Calculations on Mg2Zn5CdO8 in P1 with DFT-PBEsol yield an E_form of -1.71 eV/atom.
With PET-MAD-S 1.6+D3(BJ) (machine-learned potential), we obtain for monoclinic In2TeSe in Cm, No. 8 an E_form of -0.56 eV/atom.
Calculations on monoclinic SnGeSTe in Cm, No. 8 with DFT-PBE yield an E_form of -0.23 eV/atom.
Calculations on monoclinic Na4RuIrO6 in C2, No. 5 with MS2 (remark: doubtful: it includes the strain energy of another functional's geometry) yield an E_form of -1.39 eV/atom.
Calculations on tetragonal KNa3Ta2Nb2O12 in P-4m2, No. 115 with SevenNet-l3i5+D3(BJ) (machine-learned potential) yield an E_form of -2.57 eV/atom.
Calculations on orthorhombic TiGeSi in Imm2, No. 44 with DFT (LDA) (remark: doubtful: it includes the strain energy of another functional's geometry) yield an E_form of -0.39 eV/atom.
Measurements on Rb2WCl6 (Fm-3m) find a formation enthalpy of -1429 kJ/mol (single crystal, 298 K). Calculations on vacancy-ordered double perovskite Rb2WCl6 in Fm-3m with DFT (LDA) yield an E_form of -1.58 eV/atom.
With DFT (LDA), we obtain for an ultrathin sheet of hexagonal WAsBr in P6_3mc, No. 186 (1-layer) (remark: doubtful: it includes the strain energy of another functional's geometry) an E_form of -0.08 eV/atom.